First-principles data

pristine tantalum (110) substrate, C atom (in C2H5N; bonded to 2 H and N, and to 2 Ta of the surface) of reacted SiMe2(NMe2)2 (split into C4H12NSi (on Ta), C2H5N (on Ta) and H (on Ta)), surface coverage 0.81 nm⁻² by r2SCAN on r2SCAN+rVV10 geometries (remark: other products may be lower) → ground-state partial charge on C from Bader analysis -0.20 e, Q$_{Bader}$ of C (final state, incl. core-hole charge) -0.93 e, increase in the adsorbate's Bader electron population with the core hole (an overestimate of the charge transfer) 0.65
lone Bi adatom at a step of Ni(100) whose edge runs along a close-packed row by transition-state theory on r2SCAN+rVV10 with RPBE's prefactor (remark: this method missed its lab check on barriers) → rate constant k(25 °C) per path for terrace hops 12 s⁻¹, rate constant k(100 °C) per path for terrace hops 2000 s⁻¹, rate constant k(250 °C) per path for terrace hops 720000 s⁻¹, rate constant k(400 °C) per path for terrace hops 1.9e+07 s⁻¹
m-HfO$_2$(010) with TiN(001) top and bottom electrodes and 7.5 additional O atoms per nm², Ti atom (bonded to 4 N at 1.93 to 2.19 Å and 1 C at 2.08 Å; bonded to the added C; 0.3 Å into the electrode from the electrode's outer plane) at C on O's site (1.0 Å outside the electrode's outer plane) in a stack by r2SCAN ΔSCF (remark: atoms' shifts narrowly missed their lab check; one small model of the interface; includes a wider rearrangement of the stack; atoms move off their sites) → Ti 2p chemical shift relative to the same atom in the absence of the defect -0.45 eV
rutile SnO$_2$, Sb$_\text{Sn}$-Ga$_\text{Sn}$ pair, minimum-energy configuration at every charge state by HSE06 (remark: the pair may not be bound; the supercell may bias an open shell's anisotropy; its two charges lie on unlike sites or axes; not checked against measurements) → (+2/+1) charge transition level above the VBM at +1.5% hydrostatic volume change 0.063 eV, thermodynamic transition level ε(+2/+1) relative to the valence band maximum under +2% biaxial strain in the (001) plane 0.091 eV, defect level E(+2/+1) − E$_v$, uniaxially stressed along [100] to -1% strain 0.020 eV, defect level E(+2/+1) − E$_v$, uniaxially stressed along [100] to +1% strain 0.033 eV
AlN(10$\bar{1}$0) (clean surface), O atom (bonded to C, and to Al of the surface; O-C 1.19 Å, O-surface Al 1.97 Å) of intact adsorbed CoCp(CO)2, surface coverage 1.08 nm⁻² by HSE06 ΔSCF on r2SCAN+rVV10 geometries (remark: its lab check passed, but had no case like this) → O 1s core ionization energy (relative to the vacuum level of the surface with no adsorbate, calibrated using one experimental peak) 538.54 eV
amorphous In-Ga-Zn oxide (In:Ga:Zn = 2:1:2), 10 O atoms (those within 4 Å of the defect) at interstitial H (charge -1; as H on metal; nearest metals Zn at 1.7 Å, Zn at 1.8 Å, In at 3.0 Å, Ga at 3.0 Å and In at 3.2 Å) by r2SCAN (remark: not checked against measurements; a learned potential made the glass; usually not the lowest form at this charge; without the cell's charged background, about 0.2 eV higher per unit of positive charge) → mean initial-state O 1s core-level shift (CLS) in binding energy vs. the same atoms without the defect -0.03 eV
short-circuited capacitor of tetragonal P4mm PbTiO$_3$(001) with Co-terminated CoAl(001) electrodes, N = 16 cation planes, terminations TiO$_2$ (bottom) and PbO (top), CoAl electrodes, CsCl structure, in-plane lattice set by the film, sharp interfaces, single domain, P toward the top interface, planes indexed from the interface that P points away from by r2SCAN+rVV10 (remark: not checked against measurements) → DOS at the Fermi level in cation layer 7 1e-05 per eV per cation, DOS at the Fermi level in cation layer 8 1e-05 per eV per cation, DOS at the Fermi level in cation layer 9 2.2e-05 per eV per cation, DOS at the Fermi level in cation layer 10 0.00011 per eV per cation, DOS at the Fermi level in cation layer 11 0.0011 per eV per cation, DOS at the Fermi level in cation layer 12 0.0011 per eV per cation
diamond (C), Mg$_\text{C}$-Ge$_\text{C}$ pair, charge +1, spin 1/2, about Cs symmetry, nucleus: C with 3 C at 1.47 to 1.60 Å and 1 Mg at 1.86 Å, with the most spin by HSE06 → isotropic HFCC for ¹³C 67.9 MHz, dipolar ¹³C hyperfine coupling constant T (A∥ = a$_{iso}$ + 2T) 42.8 MHz, Voronoi spin population of the atom 0.353 electrons, site-projected net spin of s character (PAW sphere) 0.017 electrons, site-projected net spin of p character (PAW sphere) 0.231 electrons
4H-SiC(0001) with each outermost Si capped by one OH, F atom (in F5W; bonded to W) of the adsorbed product of the step O-H* + WF6 → O-WF5* + HF, surface coverage 1.02 nm⁻² by HSE06 ΔSCF on r2SCAN+rVV10 geometries (remark: its lab check passed, but had no case like this; an idealized termination; the product may have lower forms; less sure, as electrons probably drifted into a level that the hole pulls down) → F 1s core ionization energy (relative to the vacuum level of the surface with no adsorbate, calibrated using one experimental peak) 690.11 eV
F on O's site in amorphous InGaZnO4 of low density (4.75 g/cm³), charge +1, as a fluoride ion, with F bonded to Ga at 1.87 Å, Zn at 2.24 Å by r2SCAN (remark: a learned potential made the glass) → highest local vibrational mode frequency of the defect (harmonic, frozen host) 406 1/cm, q$_{Bader}$ of that F -0.80 e
an adatom of Sc on free-standing monolayer 2H-MoSe2 by HSE06 (remark: the same atoms are lower as another defect; such sites, shapes and spins missed their lab check) → vertical height of Sc above the outermost atomic layer of the monolayer, charge state -1 1.24 Å, Bader charge of Sc for the defect in charge state -1 1.48 e
HfSiO$_4$ (#141), La$_\text{Hf}$-Al$_\text{Si}$ pair, charge -1, spin 1/2, about C1 symmetry, nucleus: Si with 4 O at 1.62 to 1.64 Å, 2.95 Å from the atom with the most spin by r2SCAN on HSE06 geometries → Voronoi spin population of the atom -0.002 electrons
BP (F-43m) with Ge on 3.12% of the B sites (1.3×10²¹ cm⁻³), periodic array of neutral dopants, at the undoped r2SCAN lattice, no spin-orbit coupling by r2SCAN (remark: the same calculation in HSE06 missed its lab check) → Fermi energy referenced to the VBM 1.601 eV, optical effective mass of electrons m*$_{opt}$ 0.412 m_e, unscreened Drude plasma energy 2.12 eV
monoclinic HfO2 (P21/c), Nb on Hf's site next to a vacancy of O, charge -3, spin 1, on the O site with 3 Hf at a mean 2.08 Å, about C1 symmetry, nucleus: O with 2 Hf at 1.99 to 2.06 Å and 1 Nb at 2.10 Å, 2.1 Å from the atom with the most spin by r2SCAN on HSE06 geometries (remark: the ground state is unsure; in a test radical the isotropic part was over 25% off the all-electron value) → ¹⁷O Fermi contact term -0.94 MHz, axial component of the ¹⁷O hyperfine tensor, (A∥ − A$_{iso}$)/2 1.35 MHz
bixbyite In2O3 (Ia-3), Mo on In's site next to N on O's site, charge +1, spin 1/2, on the In site with 6 O at a mean 2.19 Å, about C1 symmetry, nucleus: Mo with 1 N at 1.76 Å and 5 O at 1.99 to 2.21 Å, part of the defect and with the most spin by r2SCAN on HSE06 geometries (remark: transition-metal guests' couplings missed their lab check; the orbital term is left out, and may be large) → A$_{iso}$(⁹⁵Mo) 94.1 MHz, anisotropic ⁹⁵Mo hyperfine constant b (A∥ = a + 2b) 29.6 MHz
reaction Ru(dmbd)(CO)3* → Ru(CO)3* + dmbd* on Ru(10-15) precovered with 5.9 O per nm², 1.69 nm² cell, dmbd: 2,3-dimethylbutadiene by harmonic transition-state theory on optB88-vdW//rev-vdW-DF2 (remark: the same calculation in rev-vdW-DF2 missed its lab check on clean surfaces' barriers; the layer rearranges into a higher form than its reference, and a lower one may exist; the search may have missed a lower arrangement of the layer; a lower path, on which other bonds change too, may exist; DFT didn't follow the whole path; may be too fast, as any rise to the separated fragments isn't counted) → log10(k$_1$/s⁻¹), forward step, T = 200 °C 4.5, log10(k$_1$/s⁻¹), forward step, T = 300 °C 6.3, log10(k$_1$/s⁻¹), forward step, T = 400 °C 7.6, log10(reaction probability per collision from the gas) at 300 °C, site blocking by the layer ignored 0.0
monoclinic ZrO$_2$, Nb$_\text{Zr}$-Ga$_\text{Zr}$ pair, charge +1, spin 1/2, about C1 symmetry, nucleus: Nb with 7 O at 1.93 to 2.31 Å, part of the defect, 4.1 Å from the atom with the most spin by r2SCAN on HSE06 geometries (remark: a lower, rearranged state exists) → Voronoi spin population of the atom -0.001 electrons
MoN (#62), vacancy-assisted Ge migration, Mo-site substitution plus Mo vacancy, b < c < a cell convention, element-rich limits at the elemental phases or spontaneous vacancy onset, ignoring other compounds by optB86b-vdW on r2SCAN geometries (remark: the same calculation in r2SCAN missed its lab check; the perfect host can distort, which makes this less sure; a structure wasn't relaxed in its final electronic state; diffusion in real samples may be far faster) → diffusion activation energy at the equilibrium vacancy concentration under Mo-rich conditions 3.17 eV, diffusion activation energy at the equilibrium vacancy concentration under N-rich conditions 2.09 eV
wurtzite GaN, F$_\text{N}$-Be$_\text{Ga}$ pair, M$_{tot}$ = 1 μ_B at q = 0, M$_{tot}$ = 0 μ_B at q = -1 by HISS (remark: one charge is never the lowest (negative U)) → ΔQ (0/-1) 3.75 amu^½ Å, largest atomic displacement between the 0 and -1 charge states 0.33 Å
HF + Ge(OH)$_2$(GeH$_3$)(OGeH$_3$) → GeH$_3$(OH) + GeF(OH)$_2$(GeH$_3$) (in water), 1 M in pure H2O, no dissociation, no explicit solvent waters by ωB97M-V/SMD//B3LYP-D4 (remark: checked against only a few measurements; the continuum hydrates HF too weakly) → reaction Gibbs energy Δ$_r$G at 25 °C -35.4 kJ/mol, Δ$_r$E (electronic) -30.1 kJ/mol
reaction Ni(Me-amd)2* → Ni(Me-amd)* + Me-amd* on Ni/Si-terminated NiSi(111) precovered with 5.2 Cl per nm², 1.54 nm² cell, Me-amd: N,N'-dimethylacetamidinate by RPBE//rev-vdW-DF2 (remark: the saddle has no imaginary mode on a rigid slab; the surface itself rearranges; the layer rearranges into a higher form than its reference, and a lower one may exist; the search may have missed a lower arrangement of the layer) → energy of the activated complex relative to the reactant in the gas phase -0.50 eV, TS energy shift, covered minus clean surface, gas-referenced 1.70 eV
fluorinated wurtzite-phase ZnO(10$\bar{1}$0) carrying 11.9 F/nm², surface Zn atom (bonded to O and 2 F, and to 2 F of the adsorbate; 2.7 Å below the adsorbate-free surface's top heavy atom) beside reacted NF3 (split into NO (with O from the slab, with no bond to the surface) and 3 × F (on Zn)), surface coverage 0.75 nm⁻² by r2SCAN on r2SCAN+rVV10 geometries (remark: the surface is metastable, as it has a lower form; other products may be lower) → ground-state partial charge on Zn from Bader analysis 1.43 e, Q$_{Bader}$ of Zn (final state, incl. core-hole charge) 2.05 e
RuO$_2$ (#136), rutile-type structure, uniaxial tension along [110], other stresses relaxed by r2SCAN (remark: run without spin, though a magnetic state lies lower at the highest stress; past the first instability in r2SCAN) → true stress at 5% elongation 19.8 GPa, true stress at 6.2% elongation 23.5 GPa, true stress at 7.5% elongation 26.5 GPa, true stress at 8.8% elongation 28.3 GPa, true stress at 9.4% elongation 28.4 GPa
wet-chemical oxidation of the Ge-Si bond in SiGe (GeH(SiH$_3$)$_2$-SiH$_3$ cluster) by F⁻-containing aqueous H$_2$O$_2$, 3 further explicit waters, etchant at 1 mol/L, its parts already together, a second alternative to the lowest path found, multistep oxidation by r2SCAN-D4/SMD//B3LYP-D4 (remark: this method missed its lab check; ωB97M-V's barriers for Ge and SiGe are far above those from measured etch rates) → Gibbs energy of activation at 25 °C taken as the largest increase from the reactants or any preceding minimum 71.0 kJ/mol